{"compound": "carbon migration along a Σ5 [001](310) symmetric tilt grain boundary of bcc-Nb", "method": "RPBE", "remark": "the same calculation in r2SCAN missed its lab check", "energy of the substitutional C above the most stable state of C there [eV]": 1.73, "energy of the interstitial C above the most stable state of C there [eV]": 0.00}
{"compound": "C grain boundary diffusion along the Σ9 (221)[1-10] symmetric tilt boundary in fcc Rh", "method": "RPBE", "remark": "the same calculation in r2SCAN missed its lab check", "energy of the substitutional C above the most stable state of C there [eV]": 1.18, "energy of the interstitial C above the most stable state of C there [eV]": 0.00}
{"compound": "C diffusion in bulk hcp Ru", "method": "DFT-r2SCAN", "remark": "this method missed its lab check", "energy of the substitutional C above the most stable state of C there [eV]": 1.90, "energy of the interstitial C above the most stable state of C there [eV]": 0.00}